Simulation summary

## SrMg$_{4}$Sn$_{2}$ (space group P4$_{2}$/mnm), dilute-limit Ba incorporation
DFT (r2SCAN) results
remark: it replaces Sr; with a chemical potential of -1.22 eV for the replaced atom
heat of solution from its element: -1.32 eV

## MgPd$_{5}$P (space group P4/mmm), dilute-limit Al incorporation
DFT (r2SCAN) results
remark: it replaces Mg; with a chemical potential of -2.03 eV for the replaced atom
heat of solution from its element: -2.65 eV

## alpha-bismuth, dilute-limit Ba incorporation
r2SCAN+rVV10 results
remark: it replaces Bi
heat of solution from its element: -1.13 eV
heat of solution at saturation: 1.32 eV
change of volume: 4.9 Å³ per solute atom

## B33 nickel titanium (space group Cmcm), dilute-limit Al incorporation
DFT (r2SCAN) results
remark: it replaces Ti; with a chemical potential of -0.27 eV for the replaced atom
heat of solution from its element: -0.51 eV

## lanthanum aluminum germanide (space group I4$_{1}$md), dilute boron substituting for germanium (B$_\text{Ge}$)
DFT (r2SCAN) results
remark: with a chemical potential of -1.18 eV for the replaced atom
heat of solution from its element: 0.18 eV

## Mn5Si3-type Zr$_{5}$Si$_{3}$, dilute-limit As incorporation
DFT (r2SCAN) results
remark: it replaces Si; with a chemical potential of -1.84 eV for the replaced atom
heat of solution from its element: -2.61 eV

## SRO (space group Pnma), dilute nitrogen substituting for oxygen (N$_\text{O}$)
DFT (r2SCAN) results
remark: with a chemical potential of -1.98 eV for the replaced atom
heat of solution from its element: 0.67 eV

## WC-type niobium mononitride, dilute oxygen substituting for nitrogen (O$_\text{N}$)
DFT (r2SCAN) results
remark: with a chemical potential of -2.17 eV for the replaced atom
heat of solution from its element: -3.50 eV